Relaxed structures from a DFT study of a regular Si-O bond near the interface of HfO2/nitrided SiO2 on Si(001)

They can include metastable forms and reference structures, such as a clean host or a free molecule. Learned potentials proposed many of the starting structures, and made any amorphous part.

A reaction's end (H6Hf33N8O122Si124), relaxed in HSE06:
293
Lattice="10.8885 0 0 0 10.8885 0 0.129 1.8907 38.3862" pbc="T T T"
O 0.233 6.119 0.026
O 2.231 8.247 0.056
Si 6.525 1.256 0.305
Si 1.677 2.236 0.277
Si 7.024 7.473 0.344
Si 9.154 9.769 0.342
Si 9.961 4.993 0.373
Si 4.714 10.564 0.442
Si 3.856 4.438 0.529
Si 1.219 7.171 0.826
Si 2.82 0.574 1.539
Si 5.548 3.145 1.521
Si 0.063 3.276 1.653
Si 8.24 5.966 1.66
Si 5.489 8.696 1.663
Si 8.127 0.422 1.781
Si 10.769 8.756 1.782
Si 2.732 5.871 1.992
Si 6.861 4.548 2.94
Si 1.414 10.116 2.949
Si 4.127 1.894 3.003
Si 9.562 1.879 2.975
Si 9.471 7.342 3.136
Si 4.146 7.361 3.087
Si 1.329 4.512 3.223
Si 6.806 9.958 3.155
Si 5.43 0.504 4.4
Si 0.062 0.551 4.354
Si 8.2 3.229 4.357
Si 5.531 5.948 4.362
Si 2.732 8.73 4.372
Si 2.781 3.188 4.462
Si 10.864 5.965 4.462
Si 8.159 8.66 4.522
Si 6.825 1.87 5.719
Si 4.142 4.61 5.736
Si 1.389 7.345 5.742
Si 9.582 10.066 5.736
Si 1.394 1.851 5.801
Si 9.515 4.583 5.789
Si 6.821 7.282 5.831
Si 4.079 10.055 5.781
Si 8.194 0.522 7.077
Si 0.025 3.237 7.13
Si 5.48 3.233 7.093
Si 2.767 5.972 7.079
Si 5.445 8.681 7.132
Si 10.908 8.69 7.101
Si 2.735 0.499 7.166
Si 8.19 5.94 7.174
Si 4.109 1.898 8.482
Si 9.525 1.868 8.463
Si 1.409 4.62 8.457
Si 6.803 4.586 8.483
Si 4.099 7.309 8.479
Si 9.588 7.315 8.495
Si 1.356 10.021 8.483
Si 6.843 10.057 8.463
Si 5.481 0.542 9.83
Si 10.885 0.508 9.812
Si 2.755 3.277 9.843
Si 8.185 3.254 9.811
Si 5.449 5.939 9.842
Si 2.698 8.634 9.805
Si 8.192 8.669 9.817
Si 0.09 5.968 9.865
Si 1.339 1.913 11.135
Si 4.057 10.014 11.077
Si 6.805 1.972 11.196
Si 9.581 4.583 11.157
Si 6.848 7.277 11.169
Si 9.571 10.001 11.178
Si 4.079 4.646 11.265
Si 1.467 7.282 11.294
Si 5.356 8.595 12.408
Si 2.701 11.4 12.391
Si 8.201 11.447 12.409
Si 8.267 5.938 12.532
Si 5.454 3.343 12.631
Si 10.91 3.257 12.567
Si 0.061 8.64 12.572
Si 2.828 5.974 12.787
Si 6.703 10.094 13.513
Si 3.98 1.894 13.768
Si 1.426 10.05 13.836
Si 9.521 1.822 13.855
Si 6.874 4.718 14.014
Si 9.633 7.271 13.962
Si 1.352 4.593 14.061
Si 4.297 7.346 14.169
Si 7.821 8.505 14.683
Si 5.194 11.193 14.904
Si 2.41 2.857 15.232
Si 8.361 3.356 15.186
Si 3.022 9.028 15.216
Si 0.184 11.522 15.159
Si 6.473 6.727 15.302
Si 10.589 5.61 15.468
O 9.506 4.42 15.575
O 4.153 10.147 15.591
O 1.256 1.76 15.672
H 7.975 9.152 15.993
O 5.961 1.048 16.095
O 10.36 10.74 16.409
H 3.081 3.326 16.465
O 7.835 2.755 16.608
O 2.285 8.644 16.62
O 7.234 6.747 16.846
O 10.797 5.887 17.077
Si 6.992 1.516 17.208
O 7.977 11.17 17.529
Si 9.386 10.387 17.641
O 2.273 6.342 17.796
O 4.457 7.851 17.826
O 9.222 8.75 17.759
Si 2.828 7.844 17.93
Si 7.957 7.729 17.974
H 1.288 1.883 18.133
H 1.704 1.31 18.351
O 6.062 2.006 18.431
Si 0.877 5.734 18.373
O 6.814 8.755 18.464
O 4.225 3.955 18.841
O 1.43 4.22 18.755
O 10.051 10.992 18.993
Si 5.431 8.215 19.068
O 8.284 6.717 19.245
Si 5.64 3.29 19.294
N 2.406 8.379 19.455
Si 2.812 4.257 19.626
N 6.902 4.316 19.588
O 0.266 6.423 19.72
O 5.733 6.857 19.907
O 2.822 11.09 19.908
Si 7.042 5.914 20.04
O 4.863 9.381 20.014
O 8.392 1.894 20.322
Si 3.268 9.575 20.263
Si 9.578 11.737 20.333
O 2.821 5.577 20.522
O 2.833 2.951 20.669
O 0.081 1.666 20.91
O 5.459 2.687 20.904
O 9.797 4.213 21.1
Hf 1.821 7.283 21.189
Hf 7.75 3.533 21.439
O 9.415 10.582 21.436
Hf 9.765 6.327 21.499
N 7.607 5.703 21.647
O 10.785 8.252 21.613
Hf 1.929 11.495 21.603
Si 4.06 2.781 21.724
Si 10.607 3.016 21.875
N 2.696 9.422 21.882
O 8.347 8.204 21.972
Si 9.595 9.19 22.192
O 0.666 5.873 22.292
O 3.57 1.427 22.491
O 1.067 3.314 22.641
O 9.334 2.497 22.737
O 4.082 3.983 22.807
O 2.985 6.738 22.869
O 5.485 8.14 23.058
Hf 7.13 7.13 23.248
O 7.014 3.404 23.39
Hf 2.151 4.939 23.425
O 1.375 11.291 23.523
O 9.231 6.321 23.651
Hf 3.654 8.512 23.688
O 9.708 9.581 23.766
O 1.461 8.36 24.33
Hf 8.367 2.293 24.542
Hf 3.078 1.261 24.597
O 4.946 2.105 24.633
Hf 5.353 4.117 24.55
O 6.391 5.872 24.763
O 7.114 11.561 24.763
O 1.083 5.643 24.987
Hf 0.572 9.983 24.965
O 3.599 10.266 25.046
O 2.053 3.002 25.063
O 3.611 4.903 25.147
O 7.508 8.284 25.06
O 9.822 11.825 25.086
O 9.911 3.648 25.192
Hf 9.94 5.637 25.344
Hf 8.317 10.087 25.355
O 3.744 7.633 25.522
Hf 0.336 2.282 25.972
Hf 1.945 7.223 26.021
O 1.504 11.492 26.02
O 9.95 9.466 26.299
O 7.713 2.578 26.434
Hf 5.783 1.41 26.481
Hf 6.912 6.857 26.543
O 5.335 3.589 26.622
O 8.493 5.748 26.632
O 3.663 1.606 26.704
Hf 3.225 3.773 26.85
O 1.435 9.063 26.77
O 10.874 6.683 27.053
Hf 3.07 10.39 27.208
O 5.589 8.185 27.35
O 7.7 10.89 27.282
O 10.238 1.801 27.634
O 1.402 3.232 27.599
O 2.616 5.924 27.644
O 5.102 10.632 27.566
O 5.852 5.762 27.936
O 8.099 8.215 28.006
Hf 10.09 8.477 28.002
Hf 8.297 1.823 28.261
O 6.224 1.951 28.426
Hf 6.573 9.549 28.547
Hf 4.4 7.166 28.638
O 3.091 8.783 28.648
O 1.925 11.217 28.681
O 3.887 3.813 28.847
Hf 5.937 3.909 28.813
Hf 0.896 5.719 28.872
Hf 0.729 1.966 29.203
O 7.926 3.593 29.343
O 10.318 10.007 29.275
O 0.556 7.658 29.359
O 10.708 4.063 29.542
O 5.623 8.3 29.847
Hf 1.527 9.584 29.943
O 9.524 1.689 29.971
O 4.639 6.047 30.349
O 7.374 10.472 30.29
O 2.064 5.661 30.36
O 1.994 2.862 30.617
Hf 3.422 4.366 30.804
O 5.51 3.564 30.895
Hf 9.304 3.665 30.924
O 0.833 11.604 30.947
O 8.827 5.566 31.162
O 3.004 9.793 31.184
Hf 9.719 10.915 31.209
Hf 5.49 7.459 31.739
O 0.165 9.265 31.652
Si 6.703 10.656 31.861
N 5.547 11.94 32.068
Si 6.028 2.652 32.16
O 7.705 2.763 32.315
Hf 1.178 2.266 32.402
O 0.158 4.117 32.364
N 5.717 9.377 32.387
Si 8.481 6.375 32.521
N 10.09 1.76 32.567
O 6.907 6.48 32.647
O 0.546 6.675 32.635
O 9.119 7.883 32.551
Si 10.713 8.131 32.74
Hf 4.001 10.46 32.656
N 8.17 10.976 32.667
O 3.079 3.858 32.82
O 4.015 6.961 32.913
Si 8.576 12.486 33.29
Si 10.885 5.35 33.396
O 5.557 3.423 33.507
O 2.587 12.046 33.496
O 9.291 5.57 33.692
O 2.94 9.492 34.028
Si 4.13 3.873 34.083
O 0.332 8.669 34.17
Si 3.976 6.799 34.509
O 0.711 5.039 34.817
Si 1.827 8.629 34.791
O 8.287 1.892 34.876
O 1.031 2.508 34.875
O 4.25 5.255 34.87
Si 2.487 1.745 35.022
O 2.483 7.167 35.017
O 3.658 2.813 35.218
O 5.137 7.685 35.243
Si 0.435 3.776 35.788
O 9.738 3.698 36.005
O 1.604 9.255 36.249
Si 8.672 2.521 36.336
O 2.524 11.656 36.261
Si 5.139 8.339 36.717
O 4.246 9.693 36.667
Si 2.731 10.189 36.892
O 7.384 3.094 37.163
O 1.211 3.717 37.184
O 6.583 8.735 37.319
O 9.54 12.388 37.272
H 4.601 12.104 37.413
H 9.58 6.371 37.462
O 4.477 7.247 37.683
O 2.912 5.265 38.3
O 8.251 10.48 38.287

A reaction's end (H6Hf33N8O122Si124), relaxed in HSE06:
293
Lattice="10.8885 0 0 0 10.8885 0 0.129 1.8907 38.3862" pbc="T T T"
O 0.266 6.106 0.018
O 2.268 8.237 0.072
Si 6.544 1.251 0.315
Si 1.707 2.23 0.273
Si 7.052 7.467 0.33
Si 9.178 9.76 0.336
Si 9.992 4.981 0.361
Si 4.742 10.554 0.437
Si 3.88 4.43 0.519
Si 1.245 7.158 0.825
Si 2.847 0.563 1.529
Si 5.569 3.138 1.516
Si 0.094 3.267 1.644
Si 8.267 5.954 1.641
Si 5.519 8.685 1.652
Si 8.152 0.409 1.777
Si 10.792 8.744 1.772
Si 2.757 5.855 1.988
Si 6.892 4.537 2.923
Si 1.443 10.102 2.933
Si 4.154 1.88 2.995
Si 9.597 1.863 2.956
Si 4.178 7.345 3.069
Si 9.497 7.325 3.124
Si 6.835 9.942 3.15
Si 1.357 4.495 3.219
Si 0.094 0.537 4.337
Si 8.238 3.214 4.329
Si 5.563 5.934 4.343
Si 2.763 8.713 4.348
Si 5.461 0.49 4.391
Si 2.81 3.171 4.455
Si 10.891 5.949 4.45
Si 8.189 8.642 4.513
Si 6.872 1.859 5.691
Si 4.178 4.596 5.717
Si 1.424 7.33 5.719
Si 9.617 10.051 5.717
Si 1.424 1.829 5.788
Si 9.543 4.559 5.77
Si 6.849 7.263 5.818
Si 4.107 10.032 5.762
Si 2.767 0.474 7.148
Si 8.229 0.507 7.056
Si 0.052 3.214 7.112
Si 5.534 3.224 7.061
Si 2.803 5.959 7.057
Si 0.061 8.677 7.075
Si 5.469 8.659 7.116
Si 8.219 5.914 7.152
Si 4.175 1.871 8.423
Si 1.444 4.601 8.421
Si 9.624 7.295 8.448
Si 6.868 10.043 8.431
Si 9.562 1.84 8.453
Si 6.834 4.575 8.479
Si 4.128 7.289 8.474
Si 1.394 9.994 8.475
Si 5.508 0.518 9.809
Si 8.213 3.227 9.791
Si 2.833 3.254 9.757
Si 5.476 5.928 9.849
Si 0.128 5.96 9.819
Si 2.735 8.612 9.812
Si 8.22 8.643 9.756
Si 0.035 11.363 9.806
Si 1.466 1.877 11.044
Si 9.624 4.575 11.097
Si 6.88 7.3 11.148
Si 9.583 9.941 11.14
Si 4.097 9.995 11.088
Si 6.83 1.941 11.175
Si 4.094 4.604 11.241
Si 1.491 7.25 11.285
Si 0.186 3.271 12.397
Si 5.418 8.622 12.443
Si 2.738 11.372 12.41
Si 8.234 11.402 12.361
Si 8.296 5.934 12.465
Si 5.461 3.303 12.612
Si 0.057 8.585 12.558
Si 2.841 5.921 12.776
Si 9.737 1.805 13.574
Si 6.75 10.132 13.602
Si 4.01 1.864 13.817
Si 1.394 10.017 13.819
Si 6.885 4.735 13.921
Si 9.646 7.192 13.962
Si 1.353 4.535 14.06
Si 4.31 7.298 14.135
Si 7.859 8.464 14.674
Si 8.462 3.272 14.759
Si 5.161 11.149 15.021
Si 2.962 8.935 15.16
Si 0.164 11.514 15.151
Si 2.396 2.805 15.257
Si 6.477 6.709 15.291
Si 10.528 5.465 15.489
O 4.092 10.043 15.513
O 7.865 2.052 15.645
O 9.433 4.266 15.604
O 1.26 1.698 15.74
H 8.063 9.072 15.992
O 5.671 0.834 16.448
O 10.223 10.786 16.372
H 3.052 3.313 16.479
O 2.217 8.599 16.571
Si 7.019 1.563 16.902
O 7.173 6.762 16.859
O 10.737 5.719 17.101
O 6.585 2.957 17.589
O 7.911 11.312 17.627
Si 9.293 10.456 17.654
O 2.173 6.352 17.793
O 9.106 8.815 17.833
O 4.36 7.838 17.868
Si 2.729 7.851 17.923
Si 7.856 7.749 18.01
Si 0.831 5.666 18.401
O 4.237 4.24 18.492
O 6.704 8.776 18.474
Si 5.629 3.417 18.812
O 1.485 4.201 18.812
O 10.004 11.069 18.983
Si 5.321 8.262 19.098
H 5.2 2.096 19.316
O 8.136 6.694 19.265
N 2.278 8.439 19.423
Si 2.962 4.389 19.517
O 0.204 6.385 19.729
N 6.579 4.318 19.873
O 2.656 11.165 19.928
O 5.64 6.959 20.018
O 4.732 9.48 19.971
Si 6.899 5.949 20.15
Si 3.129 9.642 20.227
Si 9.526 11.781 20.341
O 8.293 1.89 20.404
O 2.87 5.7 20.432
O 3.241 3.109 20.543
H 5.788 1.612 20.93
O 10.91 1.73 20.886
O 9.719 4.236 21.128
Hf 1.782 7.281 21.163
O 9.49 10.606 21.445
Hf 7.668 3.564 21.537
Hf 9.716 6.337 21.535
O 5.697 2.287 21.619
O 10.731 8.239 21.637
N 7.565 5.756 21.716
Hf 1.783 11.466 21.66
Si 4.123 2.785 21.834
Si 10.578 3.059 21.877
N 2.607 9.44 21.868
O 8.285 8.28 22.004
Si 9.571 9.212 22.22
O 0.645 5.866 22.288
O 3.37 1.507 22.512
O 1.101 3.334 22.547
O 9.351 2.523 22.8
O 4.12 4.04 22.845
O 2.944 6.751 22.866
O 5.436 8.197 23.072
Hf 7.085 7.198 23.289
Hf 2.125 4.958 23.441
O 7.068 3.536 23.542
O 1.296 11.301 23.59
O 9.215 6.367 23.678
Hf 3.593 8.533 23.69
O 9.681 9.611 23.793
O 1.422 8.375 24.356
Hf 3.033 1.286 24.627
O 4.901 2.141 24.643
Hf 8.369 2.339 24.604
Hf 5.339 4.167 24.611
O 6.328 5.95 24.806
O 7.092 11.612 24.799
O 1.056 5.671 24.991
Hf 0.538 9.989 25.02
O 2.002 3.024 25.073
O 7.472 8.333 25.098
O 3.555 10.285 25.055
O 9.91 3.676 25.247
O 3.573 4.921 25.19
O 9.8 11.836 25.153
Hf 9.915 5.669 25.371
Hf 8.295 10.13 25.386
O 3.714 7.652 25.513
Hf 0.314 2.292 26.025
Hf 1.927 7.233 26.041
O 1.483 11.506 26.07
O 9.911 9.455 26.335
Hf 5.762 1.44 26.5
O 7.707 2.595 26.497
O 8.461 5.778 26.648
Hf 6.882 6.895 26.578
O 3.639 1.634 26.726
O 5.321 3.609 26.654
O 1.416 9.071 26.801
Hf 3.203 3.784 26.885
O 10.852 6.693 27.082
Hf 3.047 10.404 27.23
O 7.677 10.9 27.314
O 5.541 8.205 27.381
O 1.387 3.244 27.635
O 5.078 10.656 27.573
O 10.216 1.814 27.687
O 2.597 5.944 27.671
O 5.831 5.782 27.965
Hf 10.053 8.481 28.044
O 8.06 8.228 28.053
Hf 8.272 1.82 28.313
O 6.196 1.967 28.456
Hf 6.535 9.569 28.573
Hf 4.374 7.173 28.676
O 3.07 8.797 28.674
O 1.911 11.231 28.711
Hf 5.925 3.927 28.845
O 3.872 3.832 28.875
Hf 0.881 5.734 28.902
Hf 0.716 1.978 29.243
O 10.299 10.018 29.307
O 7.908 3.601 29.383
O 0.53 7.666 29.392
O 10.695 4.081 29.573
O 5.597 8.315 29.877
O 9.513 1.703 30.019
Hf 1.516 9.595 29.967
O 7.342 10.5 30.302
O 2.063 5.683 30.381
O 4.641 6.05 30.38
O 1.98 2.879 30.651
Hf 3.412 4.38 30.836
O 5.499 3.574 30.923
Hf 9.291 3.683 30.953
O 0.829 11.614 30.978
O 8.813 5.583 31.19
O 2.997 9.807 31.2
Hf 9.719 10.923 31.245
O 0.165 9.276 31.682
Hf 5.481 7.471 31.768
Si 6.689 10.672 31.881
N 5.537 11.955 32.097
Si 6.022 2.664 32.186
O 7.702 2.77 32.34
Hf 1.17 2.274 32.438
O 0.141 4.123 32.392
N 5.707 9.39 32.409
N 10.092 1.752 32.614
Si 8.472 6.392 32.55
O 9.113 7.899 32.575
O 6.898 6.496 32.681
O 0.539 6.683 32.652
Hf 3.991 10.472 32.675
N 8.158 10.982 32.684
Si 10.707 8.139 32.765
O 3.075 3.87 32.85
O 3.998 6.961 32.929
Si 8.569 12.488 33.315
Si 10.877 5.361 33.419
O 5.558 3.442 33.531
O 2.595 12.054 33.519
O 9.284 5.587 33.72
O 2.927 9.495 34.038
Si 4.13 3.885 34.109
O 0.322 8.668 34.2
Si 3.968 6.807 34.525
O 0.714 5.05 34.834
Si 1.82 8.638 34.813
O 8.276 1.89 34.897
O 1.04 2.517 34.882
O 4.244 5.266 34.897
Si 2.497 1.754 35.044
O 2.48 7.179 35.045
O 3.665 2.822 35.243
O 5.141 7.694 35.238
Si 0.441 3.782 35.798
O 9.744 3.701 36.006
Si 8.682 2.523 36.347
O 1.605 9.276 36.266
O 2.533 11.668 36.285
Si 5.154 8.346 36.712
O 4.259 9.698 36.66
Si 2.747 10.196 36.904
O 7.399 3.1 37.174
O 1.223 3.712 37.188
O 6.602 8.739 37.303
O 9.562 12.392 37.273
H 9.617 6.356 37.448
H 4.64 12.099 37.405
O 4.499 7.253 37.682
O 2.944 5.254 38.282
O 8.28 10.47 38.27
